First-principles data

a Pca2_1 ZrO2 (010) slab in vacuum (6 cation layers) (polar axis c, 2×1 cell, bare, doped with 2 Gd for Zr and 1 O vacancy per 54 Å² cell, dopants in the middle layers) was studied in r2SCAN+rVV10 (remark: not checked against measurements; the doped film is only metastable; includes a rearrangement of a face), where its solution energy (taking up bixbyite Gd2O3 and giving off monoclinic ZrO2) equals -0.223 eV per Gd and its magnitude of the change on doping in the vacuum-level step equals 0.11 eV.
Within one-shot HSE06 on r2SCAN+rVV10 orbitals and geometries, an isolated slab with 6 metal-atom layers built from bulk P21/c HfO2 in the (-111) orientation (with 2 H2O taken up on each face, doped with 2 Gd for Hf and 1 O vacancy per 44 Å² cell, dopants in the outermost cation layer) (remark: not checked against measurements) is found to have a solution energy (taking up bixbyite Gd2O3 and giving off monoclinic HfO2) of -0.188 eV per Gd.